First-principles data

r²SCAN+rVV10 gives ScB [Cmcm] a ΔHf of -0.59 eV/atom.
r²SCAN+rVV10 gives Ba3Na4O24SrTa4Ti4 [R3m, #160] a ΔHf of -3.19 eV/atom.
r²SCAN predicts that Ag6BiLi11NaSb5 [P-4m2, #115] has a ΔHf of -0.48 eV/atom.
HSE06 gives ordered Ge0.75Si0.25 [Pmc2_1, #26] a ΔHf of 0.03 eV/atom.